- zinc silicon nitride (ZnSiN$_{2}$) (P3m1, No. 156), +1.5% [11$\bar{2}$0] uniaxial strain: PBEsol on HSE06 bands with spin–orbit coupling direction-averaged μ$_{e}$ at 300 K 484.4 cm2/V·s, longitudinal electron mobility (parallel to stress, 300 K) 543.1 cm2/V·s, mean electron mobility transverse to the applied stress at 300 K 455.1 cm2/V·s, directionally averaged hole mobility at 300 K 42.48 cm2/V·s, μ$_{p}$ (∥ stress, 300 K) 31.32 cm2/V·s, average hole mobility perpendicular to the stress at 300 K 48.05 cm2/V·s
- LiNbRhIn (F-43m): PBEsol on HSE06 bands with spin–orbit coupling direction-averaged μ$_{e}$ at 300 K 293.0 cm2/V·s, directionally averaged hole mobility at 300 K 381.5 cm2/V·s
- SrMgSeTe (R3m, No. 160): PBEsol on HSE06 bands with spin–orbit coupling direction-averaged μ$_{e}$ at 300 K 189.4 cm2/V·s, 300 K electron mobility parallel to the basal plane 180.0 cm2/V·s, c-axis component of the electron mobility tensor at 300 K 208.1 cm2/V·s, directionally averaged hole mobility at 300 K 30.61 cm2/V·s, mobility of holes parallel to the basal plane at T = 300 K 40.83 cm2/V·s, c-axis hole mobility at 300 K 10.18 cm2/V·s
- rock-salt SrS (Fm-3m), +0.8% uniaxial strain along [111]: PBEsol on HSE06 bands with spin–orbit coupling direction-averaged μ$_{e}$ at 300 K 51.27 cm2/V·s, longitudinal electron mobility (parallel to stress, 300 K) 51.26 cm2/V·s, mean electron mobility transverse to the applied stress at 300 K 51.27 cm2/V·s
- AlN (F-43m), +3% uniaxial strain along [001]: PBEsol on HSE06 bands with spin–orbit coupling direction-averaged μ$_{e}$ at 300 K 711.0 cm2/V·s, longitudinal electron mobility (parallel to stress, 300 K) 789.0 cm2/V·s, mean electron mobility transverse to the applied stress at 300 K 671.9 cm2/V·s, directionally averaged hole mobility at 300 K 44.61 cm2/V·s, μ$_{p}$ (∥ stress, 300 K) 29.90 cm2/V·s, average hole mobility perpendicular to the stress at 300 K 51.96 cm2/V·s; vs measured: unstrained AlN (P63mc): electron mobility = 426 cm²/(V s); unstrained AlN (wurtzite, P63mc): hole mobility = 14 cm²/(V s) (highest value)
- CuAu-ordered GaAlN2 (P-4m2), at 10 GPa: PBEsol on HSE06 bands with spin–orbit coupling direction-averaged μ$_{e}$ at 300 K 538.0 cm2/V·s, 300 K electron mobility parallel to the basal plane 510.6 cm2/V·s, c-axis component of the electron mobility tensor at 300 K 592.8 cm2/V·s, directionally averaged hole mobility at 300 K 71.57 cm2/V·s, mobility of holes parallel to the basal plane at T = 300 K 75.46 cm2/V·s, c-axis hole mobility at 300 K 63.78 cm2/V·s; vs measured: Al0.5Ga0.5N (alloy, P63mc): electron mobility = 74 cm²/(V s) (film, 4.4e+18 carriers per cm³, n-type, Si-In co-doped); Al0.5Ga0.5N (alloy, wurtzite, P63mc): hole mobility = 2.7 cm²/(V s) (film, 2.2e+17 carriers per cm³, p-type, Mg-doped, on AlN/sapphire template)
- rock salt cadmium monosulfide, +1% [110] uniaxial strain: PBEsol on HSE06 bands with spin–orbit coupling (remark: doubtful: the k-mesh, or the interpolation on it, may be too coarse) direction-averaged μ$_{e}$ at 300 K 190.2 cm2/V·s, longitudinal electron mobility (parallel to stress, 300 K) 203.8 cm2/V·s, mean electron mobility transverse to the applied stress at 300 K 183.4 cm2/V·s; vs measured: unstrained CdS (hexagonal, P63mc): electron mobility = 350 cm²/(V s) (300 K)
- Ga3AlN4 (P3m1), -1.2% biaxial strain in the (0001) plane: PBEsol on HSE06 bands with spin–orbit coupling direction-averaged μ$_{e}$ at 300 K 1280 cm2/V·s, μ$_{n}$ (∥ strain plane, avg., 300 K) 1293 cm2/V·s, 300 K electron mobility, perpendicular to the plane of strain 1254 cm2/V·s, directionally averaged hole mobility at 300 K 45.88 cm2/V·s, mean in-plane hole mobility at 300 K (plane of strain) 62.91 cm2/V·s, p-type carrier mobility at 300 K, perpendicular to the plane of applied strain 11.83 cm2/V·s; vs measured: Al0.25Ga0.75N (alloy, amorphous): electron mobility = 63.1 cm²/(V s) (film, 4.6e+10 carriers per cm³, Hall mobility, undoped, pulsed laser deposited)
- antifluorite dicalcium germanide, under biaxial strain of +0.75% in the (001) plane: PBEsol on HSE06 bands with spin–orbit coupling direction-averaged μ$_{e}$ at 300 K 124.1 cm2/V·s, μ$_{n}$ (∥ strain plane, avg., 300 K) 121.1 cm2/V·s, 300 K electron mobility, perpendicular to the plane of strain 130.1 cm2/V·s
- ScIn$_{2}$N$_{3}$ (P$\bar{3}$m1, No. 164): PBEsol on HSE06 bands with spin–orbit coupling direction-averaged μ$_{e}$ at 300 K 1255 cm2/V·s, 300 K electron mobility parallel to the basal plane 1223 cm2/V·s, c-axis component of the electron mobility tensor at 300 K 1320 cm2/V·s, μ$_{n}$ (∥ strain plane, avg., 300 K) 1223 cm2/V·s, 300 K electron mobility, perpendicular to the plane of strain 1320 cm2/V·s, directionally averaged hole mobility at 300 K 122.8 cm2/V·s
- wurtzite Si$_{0.5}$Ge$_{0.5}$: PBEsol on HSE06 bands with spin–orbit coupling direction-averaged μ$_{e}$ at 300 K 346.6 cm2/V·s, 300 K electron mobility parallel to the basal plane 442.6 cm2/V·s, c-axis component of the electron mobility tensor at 300 K 154.7 cm2/V·s
- LiYSeTe (R3m): PBEsol on HSE06 bands with spin–orbit coupling direction-averaged μ$_{e}$ at 300 K 55.14 cm2/V·s, 300 K electron mobility parallel to the basal plane 58.87 cm2/V·s, c-axis component of the electron mobility tensor at 300 K 47.70 cm2/V·s, directionally averaged hole mobility at 300 K 45.96 cm2/V·s, mobility of holes parallel to the basal plane at T = 300 K 62.60 cm2/V·s, c-axis hole mobility at 300 K 12.68 cm2/V·s
- zinc blende boron nitride, under biaxial strain of +0.8% in the (110) plane: PBEsol on HSE06 bands with spin–orbit coupling direction-averaged μ$_{e}$ at 300 K 1101 cm2/V·s, μ$_{n}$ (∥ strain plane, avg., 300 K) 1145 cm2/V·s, 300 K electron mobility, perpendicular to the plane of strain 1014 cm2/V·s, directionally averaged hole mobility at 300 K 372.8 cm2/V·s, mean in-plane hole mobility at 300 K (plane of strain) 299.7 cm2/V·s, p-type carrier mobility at 300 K, perpendicular to the plane of applied strain 518.9 cm2/V·s; vs measured: BN (cubic, F-43m): hole mobility = 500 cm²/(V s) (300 K, p-type, acceptor concentration 5e18 cm-3); BN (zincblende, F-43m): electron mobility = 200 cm²/(V s) (n-type, highest achieved, donor density 6e16 cm-3)
- YSc$_{2}$InN$_{4}$ (Pmm2, No. 25): PBEsol on HSE06 bands with spin–orbit coupling direction-averaged μ$_{e}$ at 300 K 350.2 cm2/V·s, μ$_{n}$ (∥ strain plane, avg., 300 K) 468.3 cm2/V·s, 300 K electron mobility, perpendicular to the plane of strain 114.0 cm2/V·s, directionally averaged hole mobility at 300 K 121.7 cm2/V·s, mean in-plane hole mobility at 300 K (plane of strain) 80.40 cm2/V·s, p-type carrier mobility at 300 K, perpendicular to the plane of applied strain 204.3 cm2/V·s
- CaMgSn (F$\bar{4}$3m, No. 216): PBEsol on HSE06 bands with spin–orbit coupling direction-averaged μ$_{e}$ at 300 K 208.9 cm2/V·s, directionally averaged hole mobility at 300 K 25.69 cm2/V·s
- α-gallium mononitride, +2.4% [1$\bar{1}$00] uniaxial strain: PBEsol on HSE06 bands with spin–orbit coupling direction-averaged μ$_{e}$ at 300 K 1748 cm2/V·s, longitudinal electron mobility (parallel to stress, 300 K) 1846 cm2/V·s, mean electron mobility transverse to the applied stress at 300 K 1699 cm2/V·s, directionally averaged hole mobility at 300 K 100.4 cm2/V·s, μ$_{p}$ (∥ stress, 300 K) 45.82 cm2/V·s, average hole mobility perpendicular to the stress at 300 K 127.6 cm2/V·s; vs measured: unstrained GaN (hexagonal, P63mc): hole mobility = 10 cm²/(V s) (300 K); unstrained GaN (wurtzite, P63mc): electron mobility = 1200 cm²/(V s) (bulk)